Calculated properties

Q: What does GGA-PBEsol give for RaHfF6 in Fm-3m?
A: The volume is 25.2 Å³ per atom.

Q: What does GGA-PBE give for Be2Fe in No. 227?
A: The density is 4.80 g/cm³, the energy above competing phases is 9 meV/atom, the cohesive energy is 4.39 eV/atom and the states at Fermi level is 0.47 per eV per atom.
Experiment gives Be2Fe (P63/mmc) a density of 4.632 g/cm³ (X-ray density).

Task: estimate the r²SCAN result for ZnPd2Sc in No. 225.
Answer: volume 15.8 Å³ per atom

Q: What does r²SCAN+U give for FeNiNa2O4 in No. 82?
A: The net magnetic moment is 0.25 μB per atom.

Task: estimate the GGA-PBE result for copper(II) sulfide (CuS) in No. 225.
Answer: density 5.43 g/cm³, energy above competing phases 126 meV/atom, cohesive energy 3.37 eV/atom and states at Fermi level 0.54 per eV per atom
Experimentally, CuS (P63/mmc) has a cohesive energy of 670.2 kJ/mol (standard enthalpy of atomisation at 298 K). Experimentally, CuS (covellite, P63/mmc) has a density of 4.6 g/cm³.

Task: estimate the GGA-PBE result for Ta2TiFeO8 in No. 3.
Answer: net magnetic moment 0.00 μB per atom

Task: estimate the r²SCAN result for ZnPdCaP2 in No. 119.
Answer: formation energy -0.71 eV per atom

Task: estimate the r²SCAN+U+rVV10 result for WMnRbBr6 in No. 51.
Answer: calculated band gap 2.55 eV